DFT results

With r2SCAN meta-GGA, we obtain for tetragonal (P42/nmc) Hf0.5Zr0.5O2 with Ca on 3.12% of the cation sites and compensating vacancies on 1.56% of the O sites (clamped to the polar phase's (001) plane at -1% biaxial strain, in its own lowest orientation, one quasi-random Zr16Hf15CaO63 cell) (remark: not checked against measurements) a mean optical permittivity of 4.85.
With DFT-LDA, we obtain for t-phase (P42/nmc) ZrO2 with Gd and Ga dopants on 3.12% and 3.12% of the cation sites and compensating vacancies on 1.56% of the O sublattice (zero stress, one Zr30GdGaO63 special quasirandom structure (SQS)) (remark: not checked against measurements) a mean optical permittivity of 5.51.
With HSE06 hybrid DFT, we obtain for monoclinic (P21/c) ZrO2 with Sn on 18.8% of the cation sites (stress-free, one quasi-random Zr26Sn6O64 cell) (remark: not checked against measurements) a mean optical permittivity of 4.44.
Calculations on tetragonal P42/nmc HfO2 co-doped with Nb on 12.5% of cation sites and N on 6.25% of anion sites (zero stress, one Hf28Nb4O60N4 special quasirandom structure (SQS)) with r2SCAN+rVV10 (remark: not checked against measurements; the tetragonal cell is distorted, and is tetragonal only on average) yield a mean optical permittivity of 5.13.
With r2SCAN meta-GGA, we obtain for ZrO2 in the polar orthorhombic Pca2_1 structure with Al replacing 3.12% and Ga replacing 3.12% of the cations, charge-balanced by vacancies on 1.56% of the O sites (zero stress, one Zr30AlGaO63 special quasirandom structure (SQS)) (remark: not checked against measurements) a mean optical permittivity of 4.94.
With r2SCAN+rVV10, we obtain for Ce-doped monoclinic HfO2 (P21/c, 12.5% of cation sites) with the dopants successively filling adjacent cation planes perpendicular to the a axis of the polar phase (fully relaxed Hf28Ce4O64 supercell) (remark: not checked against measurements) a mean optical permittivity of 4.87.
Calculations on P42/nmc-phase HfO2 whose cation sites are 6.25% Al and whose O sites are 1.56% vacant, the vacancies compensating the dopant (polar-phase (111) in-plane lattice, ε∥ = +2%, this phase in its lowest-energy epitaxial orientation, single quasirandom Hf30Al2O63 supercell) with DFT (PBEsol) (remark: not checked against measurements; the tetragonal cell is distorted, and is tetragonal only on average) yield a mean optical permittivity of 4.98.
With DFT-LDA, we obtain for P42/nmc-phase ZrO2 whose cation sites are 3.12% Ba and whose O sites are 1.56% vacant, the vacancies compensating the dopant (polar-phase (111) in-plane lattice, ε∥ = 0%, this phase in its lowest-energy epitaxial orientation, single quasirandom Zr31BaO63 supercell) (remark: not checked against measurements) a mean optical permittivity of 5.53.
With DFT-LDA, we obtain for charge-compensated Mo-doped polar orthorhombic HfO2 (Pca2_1) with Mo on 12.5% and vacancies on 6.25% of the cation sites (zero stress, one Hf26Mo4O64 special quasirandom structure (SQS)) (remark: not checked against measurements) a mean optical permittivity of 5.51.
Calculations on Hf0.25Zr0.75O2, tetragonal, S.G. P42/nmc (zero stress, one Zr24Hf8O64 special quasirandom structure (SQS)) with r2SCAN+rVV10 (remark: not checked against measurements) yield a mean optical permittivity of 5.02.
Calculations on P42/nmc-phase ZrO2 whose cation sites are 18.8% Er and whose O sites are 4.69% vacant, the vacancies compensating the dopant (zero stress, one Zr26Er6O61 special quasirandom structure (SQS)) with DFT-LDA (remark: not checked against measurements; the tetragonal cell is distorted, and is tetragonal only on average; nearer to cubic than to tetragonal) yield a mean optical permittivity of 5.32.
With DFT-LDA, we obtain for ZrO2:Sm (12.5 cat%) in the monoclinic P21/c phase with compensating V_O on 3.12% of sites (zero stress, one Zr28Sm4O62 special quasirandom structure (SQS)) (remark: not checked against measurements) a mean optical permittivity of 5.15.
Calculations on tetragonal (P42/nmc) Hf0.5Zr0.5O2 with Gd on 6.25% of the cation sites and compensating vacancies on 1.56% of the O sites (clamped to the polar phase's (111) plane at 0% biaxial strain, in its own lowest orientation, one quasi-random Hf15Zr15Gd2O63 cell) with r2SCAN+rVV10 (remark: not checked against measurements; the tetragonal cell is distorted, and is tetragonal only on average) yield a mean optical permittivity of 4.87.
With HSE06 hybrid DFT, we obtain for polar orthorhombic Hf0.75Zr0.25O2 (space group 29) with cation-site Ga at 6.25% and compensating O vacancies on 1.56% of the O sublattice (zero stress, one Hf23Zr7Ga2O63 special quasirandom structure (SQS)) (remark: not checked against measurements) a mean optical permittivity of 4.42.
Calculations on Sn-doped monoclinic Hf0.5Zr0.5O2 (P21/c) with 18.8% of cation sites substituted (zero stress, one Hf13Zr13Sn6O64 special quasirandom structure (SQS)) with r2SCAN meta-GGA (remark: not checked against measurements) yield a mean optical permittivity of 4.63.
With DFT (PBEsol), we obtain for Ca/Ta co-substituted ZrO2 (monoclinic, P21/c) with cation fractions of 3.12% and 6.25%, respectively (zero stress, one Zr29Ta2CaO64 special quasirandom structure (SQS)) (remark: not checked against measurements) a mean optical permittivity of 5.32.
With r2SCAN meta-GGA, we obtain for monoclinic (P21/c) HfO2 with Al on 6.25% and Si on 3.12% of cation sites and compensating vacancies on 1.56% of O sites (zero stress, one Hf29Al2SiO63 special quasirandom structure (SQS)) (remark: not checked against measurements) a mean optical permittivity of 4.39.
Calculations on P42/nmc-phase Hf0.5Zr0.5O2 whose cation sites are 6.25% Ca and whose O sites are 3.12% vacant, the vacancies compensating the dopant (polar-phase (001) in-plane lattice, ε∥ = 0%, this phase in its lowest-energy epitaxial orientation, single quasirandom Hf15Zr15Ca2O62 supercell) with DFT-LDA (remark: not checked against measurements; the tetragonal cell is distorted, and is tetragonal only on average) yield a mean optical permittivity of 5.20.
Calculations on HfO2:La (6.25 cat%) in the monoclinic P21/c phase with compensating V_O on 1.56% of sites (zero stress, one Hf30La2O63 special quasirandom structure (SQS)) with r2SCAN meta-GGA (remark: not checked against measurements) yield a mean optical permittivity of 4.54.
Calculations on polar o-Hf0.5Zr0.5O2 with 6.25% of the cations replaced by Si ((111)-oriented film at -2% biaxial strain, single Hf15Zr15Si2O64 special quasirandom structure) with DFT (PBEsol) (remark: not checked against measurements) yield a mean optical permittivity of 5.22.
Calculations on tetragonal P42/nmc HfO2 co-doped with Sc on 3.12% of cation sites and F on 1.56% of anion sites (zero stress, one Hf31ScO63F special quasirandom structure (SQS)) with HSE06 hybrid DFT (remark: not checked against measurements; the tetragonal cell is distorted, and is tetragonal only on average) yield a mean optical permittivity of 4.37.
Calculations on t-phase (P42/nmc) ZrO2 with an uncompensated O-vacancy concentration of 6.25% of O sites (fully relaxed Zr32O60 supercell) with HSE06 hybrid DFT (remark: not checked against measurements) yield a mean optical permittivity of 5.70.
With DFT (PBEsol), we obtain for polar orthorhombic (Pca21) HfO2 with Al on 12.5% of the cation sites and F on 6.25% of the anion sites (stress-free, one quasi-random Hf28Al4O60F4 cell) (remark: not checked against measurements; a more distorted form of the stress-free polar phase is lower) a mean optical permittivity of 4.81.
Calculations on P42/nmc-phase HfO2 whose cation sites are 12.5% Sc and whose O sites are 3.12% vacant, the vacancies compensating the dopant (polar-phase (001) in-plane lattice, ε∥ = -2%, this phase in its lowest-energy epitaxial orientation, single quasirandom Hf28Sc4O62 supercell) with DFT (PBEsol) (remark: not checked against measurements; the tetragonal cell is distorted, and is tetragonal only on average) yield a mean optical permittivity of 5.10.